Simulation summary

Task: estimate the r2SCAN+rVV10 result for the reaction NH2(g) + H* → NH3(g) (abstraction by a radical) at a surface N atom on H/InN(0001̄) (0.75 ML H coverage, 1.30 nm² surface cell) (remark: this method missed its lab check on barriers; the barrier may be largely the molecule's release from another site).
Answer: surface reaction barrier from the adsorbed reactant, E_act 0.59 eV, ETS − E(separated reactants) -0.09 eV and backward barrier from the adsorbed products 0.47 eV

Q: What does RPBE//r2SCAN+rVV10 give for the reaction O-H* + SiHMe(OEt)2 → O-SiHMe(OEt)* + EtOH (first ligand exchange) on α-cristobalite SiO₂(101) at a hydroxyl coverage of 4.9 nm⁻² (one OH per silanol Si) (lateral cell size 1.63 nm²) (remark: r2SCAN+rVV10 missed its lab check on barriers)?
A: The E(TS) − E(adsorbed reactants) is 1.24 eV, the barrier height measured from the separated reactants is 1.34 eV, the backward activation energy from the adsorbed product complex is 1.34 eV and the overall ΔE‡ including the desorption step (greatest rise from any state to any that follows it) is 1.34 eV.

Q: What does HSE06-D3(BJ)//r2SCAN+rVV10 with a ωB97M-V cluster correction give for the etch step (*Si)2(*SiH)Si• + BCl3(g) → (*Si)2(*SiH)SiCl + BCl2(g) (the dangling bond taking Cl from BCl3) on H-terminated Si(100)-(2×1) (one H per dimer atom) (1.18 nm² slab model) (remark: r2SCAN+rVV10 missed its lab check on barriers; semilocal DFT tends to lower or remove radicals' barriers)?
A: The E(TS) − E(adsorbed reactants) is 1.21 eV, the energy of the transition state with respect to the infinitely separated reactants is 0.76 eV, the backward barrier from the surface-bound products is 0.13 eV and the effective activation energy Ea,eff (largest rise from any state to any subsequent state, desorption included) is 1.32 eV.

Q: What does PBE0-D3(BJ) on r2SCAN+rVV10 geometries give for the reaction Si-O + H2S → Si-SH + H-O of one molecule with one Si-O bond in La₂Si₂O₇ (amorphous) (one site chosen for a low-lying TS, bond length 1.61 Å, attacked Si neighbors: 4 O, leaving O neighbors: 1 Si + 2 La, angles to the bond: 99°, 109°) (remark: barely checked against measurements; a learned potential made the glass; other bonds change too; probably about 0.2 eV too low, to judge by coupled cluster on molecules; the search is unsure in glasses with a metal; includes the molecule's move from another atom, where it may react more easily; the attacked bond doesn't fully break)?
A: The barrier to reaction from the molecule's energetically most favourable state beside the bond is 0.52 eV.

Task: estimate the rev-vdW-DF2//r2SCAN+rVV10 result for the reaction GeH3SiH3(g) + H* → GeH3* + SiH4(g) (exchange with a surface group; the two bonds swap partners) at a surface Sn atom next to Ge on Ge(001) surface with a 2×1 surface unit cell and H termination (lateral cell area of 2.56 nm²) (remark: not checked against measurements).
Answer: surface reaction barrier from the adsorbed reactant, E_act 1.47 eV, ETS − E(separated reactants) 1.15 eV and Ea,overall incl. desorption (largest energy increase from any state to a later one) 1.47 eV

Task: estimate the rev-vdW-DF2//r2SCAN+rVV10 result for the ligand transfer Cl* + Hacac → acac* + HCl, which hands acac to a top Ga atom (originally bonded to 3 N and 2 Cl) on (0001) surface of GaN with an Cl : top-Ga ratio of 3 : 4 (A = 1.05 nm² per surface cell) (remark: r2SCAN+rVV10 missed its lab check on barriers; a higher saddle may lie on the way; other bonds change too; the polar slab has an unscreened field).
Answer: forward activation barrier starting from the adsorbed reactant 1.24 eV, ETS − E_separated reactants 0.83 eV and backward barrier from the adsorbed product state 0.27 eV

Q: What does RPBE//r2SCAN+rVV10 give for the reaction O-H* + InMe3 → O-InMe2* + CH4 (first ligand exchange) on GaAs(110), with one OH on each top Ga and one H on each top As (1.35 nm² cell) (remark: r2SCAN+rVV10 missed its lab check on barriers)?
A: The surface reaction barrier from the adsorbed reactant, E_act is 0.69 eV, the ETS − E(separated reactants) is 0.70 eV and the backward barrier from the adsorbed products is 1.58 eV.

Q: What does r2SCAN on r2SCAN+rVV10 geometries give for the reaction Si-O + NH3 → Si-NH2 + H-O of one molecule with one Si-O bond in HfSiO₄ (amorphous) (at the bond with the most stable TS found) (remark: barely checked against measurements; a learned potential made the glass; probably about 0.2 eV too low, to judge by coupled cluster on molecules; the search is unsure in glasses with a metal; the attacked bond doesn't fully break; includes the molecule's move from another atom, where it may react more easily)?
A: The barrier to reaction from the molecule's energetically most favourable state beside the bond is 1.68 eV.

Task: estimate the rev-vdW-DF2//r2SCAN+rVV10 result for the reaction Si2H6(g) → SiH3* + SiH3* (dissociative adsorption; SiH3 goes to the Ga atom and SiH3 to the P atom) at the two atoms of one dimer (bare Ga and bare P) on clean GaP(001)-2×4 with mixed dimers (2.36 nm² cell) (remark: r2SCAN+rVV10 missed its lab check on barriers; the path's product lies well above the lowest).
Answer: E(TS) − E(adsorbed reactants) 0.97 eV, barrier height measured from the separated reactants 0.59 eV, backward energy barrier 0.52 eV and effective barrier (largest climb from any state to a later one along the reaction path) 0.97 eV

Q: What does ωB97M-V//r2SCAN+rVV10 give for the ligand transfer F* + Hhfac → hfac* + HF, which hands hfac to a top Zr atom (originally bonded to 6 F) on amorphous ZrF4 (1.39 nm² cell) (remark: r2SCAN+rVV10 missed its lab check on barriers; one site of one small amorphous model; the saddle may be that of another motion)?
A: The forward activation barrier starting from the adsorbed reactant is 0.64 eV, the ETS − E_separated reactants is -0.62 eV and the backward barrier from the adsorbed product state is 0.10 eV.

Task: estimate the r2SCAN+rVV10 result for the etch step (*Ge)SiH3 + HF(g) → *GeH + SiH3F(g) (HF breaking the last Si-Ge back bond) on (111)-oriented germanium in which every top surface atom carries one H atom (1.25 nm² slab model) (remark: this method missed its lab check on barriers).
Answer: E(TS) − E(adsorbed reactants) 1.45 eV, energy of the transition state with respect to the infinitely separated reactants 1.27 eV and backward barrier from the surface-bound products 2.21 eV

Q: What does r2SCAN+rVV10 give for the reaction Si-O + NH3 → Si-NH2 + H-O of one molecule with one Si-O bond in Hf₂Si₂O₅N₂ (amorphous) (single representative site, bond length 1.59 Å, bond angle 129° at the leaving O, nearest neighbors 4 O for the attacked Si and 1 Si and 1 Hf for the leaving O) (remark: barely checked against measurements; a learned potential made the glass; other bonds change too; probably about 0.2 eV too low, to judge by coupled cluster on molecules; the search is unsure in glasses with a metal; the highest of 2 saddles; includes the molecule's move from another atom, where it may react more easily; a higher saddle may lie on the way)?
A: The barrier to reaction from the molecule's energetically most favourable state beside the bond is 1.67 eV.

Task: estimate the r2SCAN+rVV10 result for the etch step (*N)2Si(OH)2 + H2O(g) + H2O(g) → (*N)Si(OH)3 + *NH + H2O(g) (H2O breaking the Si-N back bond, with a second H2O as the proton's relay; once the site has reacted with 1 H2O) on amorphous Si3N4 with 4.3 NH2 and 4.3 NH per nm² (at the Si that starts bonded to O at 1.65, O at 1.66, N at 1.74 and N at 1.74 Å, whose 1.74 Å bond breaks, 1.16 nm² cell) (remark: this method missed its lab check on barriers; its edge-sharing tetrahedra may be unusually reactive; one patch of a glass that a learned potential made; one site of one small amorphous model; the surface is metastable, as it has a lower form).
Answer: E(TS) − E(adsorbed reactants) 1.38 eV, energy of the transition state with respect to the infinitely separated reactants 0.17 eV and backward barrier from the surface-bound products 0.93 eV

Task: estimate the HSE06-D3(BJ)//r2SCAN+rVV10 result for the reaction NH3(g) + C2H5* → NH2* + C2H6(g) (exchange with a surface group; the molecule's H atom bonds to the surface group's C atom, and the rest of the molecule stays on the surface) at a surface Al atom on (101̄0) face of AlN, otherwise bare (one N neighbour carrying H, 1.23 nm² slab cell) (remark: not checked against measurements).
Answer: E(TS) − E(adsorbed reactants) 1.65 eV, barrier height measured from the separated reactants -0.39 eV and backward activation energy from the adsorbed product complex 1.11 eV

Task: estimate the rev-vdW-DF2//r2SCAN+rVV10 result for the reaction AlMe3 → AlMe2* + Me* (dissociative adsorption) on bare Al(111) facet (lateral cell area of 1.10 nm²) (remark: r2SCAN+rVV10 missed its lab check on barriers).
Answer: surface reaction barrier from the adsorbed reactant, E_act 0.18 eV, ETS − E(separated reactants) -0.47 eV, activation energy for the back reaction 0.06 eV and overall reaction barrier, maximum energy rise from any state to a subsequent state 0.18 eV

Q: What does RPBE//r2SCAN+rVV10 give for the reaction ZnEt2 → ZnEt* + Et* (dissociative adsorption) on bare Cu2O(111) (lateral cell size 1.24 nm²) (remark: r2SCAN+rVV10 missed its lab check on barriers; the reference surface relaxed to a lower form)?
A: The E(TS) − E(adsorbed reactants) is 0.47 eV, the barrier height measured from the separated reactants is 0.32 eV and the backward energy barrier is 0.14 eV.